According to r²SCAN, Mn5Ge3 [I4/mcm] has a net magnetic moment μ of 1.9 μ_B/atom. Measurements on Mn5Ge3 (D8_8, P63/mcm) find a saturation moment per atom of 1.56 μB (0 K).
At the HISS level, CrAu4 [I4/m, tetragonal] (FM configuration) shows a net magnetic moment μ of 0.9 μ_B/atom.
At the vdW-DF-C09 level, Ba2IrCuO6 [I4/m] (+3% biaxial strain in the (100) plane) (remark: doubtful: a missing or small moment may come from starting with too little spin, or none) shows a net magnetic moment μ of 0.0 μ_B/atom.
According to r²SCAN, FeBi2O6 [Pnnm, orthorhombic] (under an applied pressure of 20 GPa) has a net magnetic moment μ of 0.1 μ_B/atom.
At the r²SCAN level, β-BiFeO3 (under an applied pressure of 6 GPa) (remark: not the ground state) shows a net magnetic moment μ of 1.0 μ_B/atom. In experiments on BiFeO3 (perovskite), the saturation moment per atom is 0.01 μB (in a saturating field, 5 K, weak ferromagnetism of canted antiferromagnet, epitaxial film, SQUID magnetometry).
According to N12, Mo2Fe3Co [P63/mmc, hexagonal] has a net magnetic moment μ of 0.5 μ_B/atom.
According to r²SCAN, EuCa2Sn4 [Immm, orthorhombic] has a net magnetic moment μ of 1.0 μ_B/atom.
At the LDA+U level, Eu2H3Cl [P-3m1, trigonal] ((0001) in-plane biaxial strain of +1.6%) shows a net magnetic moment μ of 2.3 μ_B/atom.